o-hafnia [Pca21] by DFT-HSE06 -> electronic dielectric constant 4.41, n 2.10, n_max − n_min 0.045, optical reflectivity at photon energies below Eg 0.126, high-frequency polarizability α∞ 4.24 Å³ per formula unit; vs expt.: HfO2 (phase not stated): electronic permittivity 4 (refractive index squared), refractive index 2.08 (at 480 nm)
tetragonal indium monoselenide (InSe) [I4/mmm] by r2SCAN + spin-orbit coupling (remark: The undoped crystal's own electrons and holes change the coefficient by 10 μV/K or more up to 10²⁰ per cm³ at 300 K, up to 10²⁰ at 600 K and up to 10²⁰ at 900 K, and the second set's often at heavier doping and lower temperature too. Those values, of which some even have their sign reversed, hang on the overlap, and on giving electrons and holes the same relaxation time. r2SCAN can close a real gap. HSE06 gives these bands a gap of 0.13 eV) -> ni(300 K) 3.7e+19 per cm³, ni(600 K) 6.7e+19 per cm³, ni(900 K) 1.1e+20 per cm³
tetragonal MgAl2GeN4 [I-42m], absolute temperature 600 K by DFT-r2SCAN -> upper cut-off frequency enclosing 50% of the integrated spectral thermal conductivity κ(ω) 136 cm^-1, upper cut-off frequency enclosing 90% of the integrated spectral thermal conductivity κ(ω) 343 cm^-1
hexagonal yttrium phosphate [P6222], absolute temperature 600 K by DFT-r2SCAN -> κL 2.1 W/(m·K), isotopically pure lattice thermal conductivity 2.1 W/(m·K), phonon thermal conductivity for a grain size of 100 nm 1.9 W/(m·K), phonon thermal diffusivity Dph 0.83 mm²/s, ρc_v 2.53 MJ/(m³ K), Cv-weighted anharmonic phonon linewidth as % of frequency 4.4